H-terminated Si(111) (one H per surface Si atom), etch step (*Si)SiH3 + H(g) → *Si• + SiH4(g) (H• breaking the last Si-Si back bond), simulation box with 1.15 nm² in-plane area | rev-vdW-DF2//r2SCAN+rVV10 (remark: not checked against measurements) | energy of the separated products relative to the separated reactants -1.01 eV | reaction energy from separated reactants to adsorbed products -1.24 eV | desorption energy E_des of the volatile product 0.22 eV
the reaction CH2CNC* + O* → CHCNC* + OH* on Ru(10-15) | rev-vdW-DF2 (remark: not checked against measurements) | reaction energy with each species adsorbed separately 0.29 eV
reaction Ti(N(CH3)2)(NH2)* → Ti(N(CH3)2)* + NH2* on N/Ti-terminated TiN(100) | RPBE//rev-vdW-DF2 (remark: this method puts whole depositions too far uphill) | reaction energy with each species adsorbed separately 1.79 eV
elementary step CH2N* + * → CH2* + N* on θ-CuAl2(001) with Al termination | RPBE//rev-vdW-DF2 (remark: not checked against measurements) | reaction energy with each species adsorbed separately -0.92 eV
H-transfer step from adsorbed CH3N to the Cu(111) surface, CH3N* → CH2N* + H* | RPBE//rev-vdW-DF2 (remark: not checked against measurements) | reaction energy with each species adsorbed separately 0.41 eV
porous organosilica glass (SiCOH) with Me/Si = 2/3 (simulation cell: Si27C18O45H54), reaction Si-O + HBr → Si-Br + H-O of one molecule with one Si-O bond, site selected as typical, Si–O distance 1.61 Å, first shell of 4 O for the attacked Si and 2 Si for the leaving O, Si–O–Si = 143° | r2SCAN on r2SCAN+rVV10 geometries (remark: the same calculation in r2SCAN+rVV10 missed its lab check on reaction energies; the glass is a bond-switching model) | ΔEr with respect to the isolated gas molecule and the empty glass host (exothermic if < 0) 0.61 eV
splitting of chemisorbed HN(CH3)2 into adsorbed N(CH3)2 and a hydrogen adatom on Si-terminated C54-type TiSi2(111) | optB88-vdW//rev-vdW-DF2 (remark: not checked against measurements) | reaction energy with each species adsorbed separately -0.21 eV
dissociation of Al(N(CH3)2)3I* into Al(N(CH3)2)2I* and N(CH3)2* on Al-terminated Al3Ta(110) | RPBE//rev-vdW-DF2 (remark: this method puts whole depositions too far uphill) | reaction energy with each species adsorbed separately -1.31 eV
ligand detachment step from RhO(chd)* to chd* + RhO* at the Rh(211) surface, chd: 1,3-cyclohexadiene | RPBE//rev-vdW-DF2 (remark: this method puts whole depositions too far uphill) | reaction energy with each species adsorbed separately -0.69 eV
clean Mo(110), reaction Ru(EtCp)2 → Ru(EtCp)* + EtCp* (Ru(EtCp)2 = bis(ethylcyclopentadienyl)ruthenium) at a full inhibitor layer of ethanol (bound by EtOH → C2H5O* + ½ H2; 5.9 per nm²), less one molecule per cell,, 1.54 nm² of surface per supercell | r2SCAN+rVV10 (remark: not checked against measurements; a product has no bond to the surface, and might desorb; the reference layer relaxed to a lower form) | final-state energy with products adsorbed, relative to reactants at infinite separation 0.60 eV
the reaction SiClF* → SiCl* + F* on Si-terminated NiSi2(111) | rev-vdW-DF2 (remark: not checked against measurements) | reaction energy with each species adsorbed separately -0.16 eV
the reaction Ni(CO)4* → Ni(CO)3* + CO* on Ni/Si-terminated NiSi(111) precovered with 5.2 Si per nm², 1.16 nm² cell | optB88-vdW//rev-vdW-DF2 (remark: this method puts whole depositions too far uphill; the surface itself rearranges; an adsorbed state may be short-lived) | reaction energy with each species adsorbed separately -0.98 eV